| formula | space group | theory | remark | electron effective mass [electron masses] |
|---|---|---|---|---|
| rhombohedral CuAlTi₂O₆ | R3 | r2SCAN meta-GGA | doubtful | 3.20 |
| cubic CsTlBr₃ | Fm3̄m | r2SCAN meta-GGA | - | 0.23 |